Hf₂TaIr(110) [P4/mmm, No. 123], film thickness 9.2 Å; r²SCAN; work function 4.21 eV
Sr₂Ag₅Al₃ [C222, No. 21], Cd_Ag center (site 4 of 4), 1 out of 15; PBEsol; substitution energy E_sub 0.01 eV